| Compound | Space group | Theory | Density of states at the Fermi energy [per eV per atom] |
|---|---|---|---|
| Ti2Ni3Pt4 | C2/m | r2SCAN meta-GGA | 0.75 |